First-principles data

r²SCAN+rVV10 predicts that RuO4 adsorbed on OH/H-terminated Si(100)-(2×1) (one of each per dimer, all OH on the same side of the dimer row) (cell footprint 1.18 nm²) (remark: a lower, reacted state exists; an electron probably moves on adsorption) has a change in surface dipole moment per simulation cell upon adsorption (positive when its positive end faces outward) of -0.70 e Å, a ΔZPE for adsorption of 0.01 eV and a ΔS_ads^harm at 250 °C, 1 bar of -155 J/(mol K).
r²SCAN+rVV10 predicts that MoF6 adsorbed on clean (111) facet of Rh (cell footprint 0.99 nm²) (remark: r2SCAN+rVV10's magnetism here may be an artefact) has a change in surface dipole moment per simulation cell upon adsorption (positive when its positive end faces outward) of -0.44 e Å, an adsorption-induced change in work function, ΔW of 0.78 eV, a ΔZPE for adsorption of -0.03 eV and a ΔS_ads^harm at 250 °C, 1 bar of -145 J/(mol K).